B6N5Sb (space group R32, no. 155)
functional: GFN1-xTB (tight binding)
remark: doubtful: it relaxed to a cell whose proportions differ from the given one's by over 8%
volume: 11 Å³ per atom